Computed values

crystal  symmetry  case  functional  result
(100) SrGaN surface  P4/nmm  t_film = 9.4 Å  HSEsol  calculated band gap 0.00 eV
BaOsBiO6  P312  -  r2SCAN  density of states within about 0.4 eV of the Fermi level 0.294 states/eV per atom; spin polarisation near the Fermi level 87.72 %; largest spin moment on one atom 0.620 μB